First-principles data

Formula, Space group, Method, Result
NbSi4Ta, C2/m, r2SCAN, mean Bader charge (Ta) 0.94 e; mean Bader charge (Nb) 0.91 e; mean Bader charge (Si) -0.46 e
AgBr2ClCs4, P2/m, r²SCAN+rVV10, mean Bader charge (Cs) 0.81 e; mean Bader charge (Ag) -0.70 e; mean Bader charge (Br) -0.84 e; mean Bader charge (Cl) -0.87 e
InO6Rh3, Cmmm, r2SCAN, mean Bader charge (In) 1.91 e; mean Bader charge (Rh) 1.37 e; mean Bader charge (O) -1.00 e
CuGeNi14, Amm2, r2SCAN, mean Bader charge (Ni) -0.01 e; mean Bader charge (Cu) 0.03 e; mean Bader charge (Ge) 0.16 e
CoDyGe, Pnma, r2SCAN, mean Bader charge (Dy) 1.48 e; mean Bader charge (Co) -0.47 e; mean Bader charge (Ge) -1.02 e
GaNi9V2, P4/mmm, r2SCAN, mean Bader charge (V) 1.16 e; mean Bader charge (Ni) -0.30 e; mean Bader charge (Ga) 0.42 e
BiIn2O6Zn, R3, r2SCAN, mean Bader charge (Bi) 2.14 e; mean Bader charge (Zn) 1.37 e; mean Bader charge (In) 1.95 e; mean Bader charge (O) -1.24 e
Ni2SbSnSr, P4/nmm, r2SCAN, mean Bader charge (Sr) 1.38 e; mean Bader charge (Ni) -0.43 e; mean Bader charge (Sn) -0.05 e; mean Bader charge (Sb) -0.47 e
Ba2MgOSr, P4/mmm, r²SCAN+rVV10, mean Bader charge (Ba) 0.97 e; mean Bader charge (Sr) 1.16 e; mean Bader charge (Mg) -1.57 e; mean Bader charge (O) -1.53 e
CaF4Sn, P4/mmm, r2SCAN, mean Bader charge (Ca) 1.71 e; mean Bader charge (Sn) 1.67 e; mean Bader charge (F) -0.84 e
LiSbSeS, Cc, r2SCAN, mean Bader charge (Li) 0.91 e; mean Bader charge (Sb) 1.06 e; mean Bader charge (Se) -0.84 e; mean Bader charge (S) -1.14 e
CdRb2SiTe4, I-42m, r²SCAN+rVV10, mean Bader charge (Rb) 0.78 e; mean Bader charge (Cd) 0.61 e; mean Bader charge (Si) 0.86 e; mean Bader charge (Te) -0.76 e
Cr2Se3S, P3m1, r²SCAN+rVV10, mean Bader charge (Cr) 1.17 e; mean Bader charge (Se) -0.54 e; mean Bader charge (S) -0.72 e
AlO2Rh, P63/mmc, r2SCAN, mean Bader charge (Al) 2.59 e; mean Bader charge (Rh) 0.49 e; mean Bader charge (O) -1.54 e
SrRh6Sn6, Immm, r2SCAN, mean Bader charge (Sr) 1.31 e; mean Bader charge (Rh) -0.63 e; mean Bader charge (Sn) 0.41 e
InSe5SnSr2, Cmc21, r²SCAN+rVV10, mean Bader charge (Sr) 1.53 e; mean Bader charge (In) 1.10 e; mean Bader charge (Sn) 1.07 e; mean Bader charge (Se) -1.05 e
GaNi3Zr2, P63/mmc, r2SCAN, mean Bader charge (Zr) 1.40 e; mean Bader charge (Ni) -0.79 e; mean Bader charge (Ga) -0.44 e
FeMnPd4, Cmmm, r2SCAN, mean Bader charge (Mn) 0.89 e; mean Bader charge (Fe) 0.71 e; mean Bader charge (Pd) -0.40 e
GaPt12Zn3, P4/mmm, r2SCAN, mean Bader charge (Pt) -0.29 e; mean Bader charge (Zn) 0.81 e; mean Bader charge (Ga) 1.01 e
AuPd14Zr, P4/mmm, r2SCAN, mean Bader charge (Zr) 1.83 e; mean Bader charge (Pd) -0.12 e; mean Bader charge (Au) -0.16 e
Pd2PtSn, F-43m, r2SCAN, mean Bader charge (Pd) -0.16 e; mean Bader charge (Pt) -0.64 e; mean Bader charge (Sn) 0.97 e
Mn2Sb2Sr, P-3m1, r²SCAN+rVV10, mean Bader charge (Sr) 1.42 e; mean Bader charge (Mn) 0.73 e; mean Bader charge (Sb) -1.44 e
Al3BaFe2, Cmcm, r2SCAN, mean Bader charge (Ba) 1.09 e; mean Bader charge (Fe) -1.24 e; mean Bader charge (Al) 0.46 e
Br4I2TcTl2, C2/m, r²SCAN+rVV10, mean Bader charge (Tl) 0.69 e; mean Bader charge (Tc) 1.29 e; mean Bader charge (I) -0.36 e; mean Bader charge (Br) -0.49 e
Pt5Si3Sr, Cmcm, r2SCAN, mean Bader charge (Sr) 1.48 e; mean Bader charge (Pt) -1.02 e; mean Bader charge (Si) 1.20 e
K3Hg2CdF9, P-3m1, r2SCAN, mean Bader charge (K) 0.92 e; mean Bader charge (Hg) 1.31 e; mean Bader charge (Cd) 1.51 e; mean Bader charge (F) -0.77 e
AgNa2O2Rb, Pnnm, r2SCAN, mean Bader charge (Rb) 0.77 e; mean Bader charge (Na) 0.85 e; mean Bader charge (Ag) 0.21 e; mean Bader charge (O) -1.34 e
LaPdAg4, F-43m, r2SCAN, mean Bader charge (La) 1.55 e; mean Bader charge (Pd) -0.60 e; mean Bader charge (Ag) -0.24 e
Zn2GaAl9, P4/mmm, r2SCAN, mean Bader charge (Zn) -0.64 e; mean Bader charge (Ga) -0.92 e; mean Bader charge (Al) 0.24 e
PrScSi, I4/mmm, r2SCAN, mean Bader charge (Pr) 1.24 e; mean Bader charge (Sc) 1.08 e; mean Bader charge (Si) -2.25 e
C2GaInZr4, P-6m2, r2SCAN, mean Bader charge (Zr) 1.63 e; mean Bader charge (In) -0.96 e; mean Bader charge (Ga) -1.10 e; mean Bader charge (C) -2.22 e
CdCl8Na6, Fm-3m, r2SCAN, mean Bader charge (Na) 0.88 e; mean Bader charge (Cd) 1.21 e; mean Bader charge (Cl) -0.81 e